{"compound": "bond scission of adsorbed CH₂C(C)OH that gives CHC(C)OH* and H* on iridium (100)", "method": "harmonic transition-state theory on r²SCAN+rVV10//rev-vdW-DF2", "remark": "the same calculation in rev-vdW-DF2 missed its lab check on barriers", "log10 of the rate constant of the forward reaction in s⁻¹ at 200 °C": 8.4, "log10 of the rate constant of the forward reaction in s⁻¹ at 300 °C": 9.2, "log10 of the rate constant of the forward reaction in s⁻¹ at 400 °C": 9.7, "log10 of the reverse reaction rate per site in s⁻¹ at unit coverages and 300 °C": 5.4}
{"compound": "reaction Rh(C2H4)2(acac)* → Rh(C2H4)(acac)* + C2H4* on Rh(211) precovered with 11.2 H per nm²", "system": "1.78 nm² cell, acac: acetylacetonate", "method": "harmonic transition-state theory on RPBE//rev-vdW-DF2", "remark": "DFT didn't follow the whole path; may be too fast, as any rise to the separated fragments isn't counted; the reactant is unbound in this method, so this means little", "log10 of the rate constant of the forward reaction in s⁻¹ at 200 °C": 10.6, "log10 of the rate constant of the forward reaction in s⁻¹ at 300 °C": 11.0, "log10 of the rate constant of the forward reaction in s⁻¹ at 400 °C": 11.3}
{"compound": "reaction Mo((CH3)3CN)2Cl2* + Si* → Mo((CH3)3CN)2Cl* + SiCl* on Mo(110) precovered with 11.4 Si per nm²", "system": "1.75 nm² cell", "method": "harmonic transition-state theory on r²SCAN+rVV10//rev-vdW-DF2", "remark": "the same calculation in rev-vdW-DF2 missed its lab check on clean surfaces' barriers; the surface itself rearranges; an adsorbed state may be short-lived; may be too fast, as any rise to the separated fragments isn't counted", "log10 of the forward reaction rate per site in s⁻¹ at unit coverages and 200 °C": 6.2, "log10 of the forward reaction rate per site in s⁻¹ at unit coverages and 300 °C": 7.3, "log10 of the forward reaction rate per site in s⁻¹ at unit coverages and 400 °C": 8.1}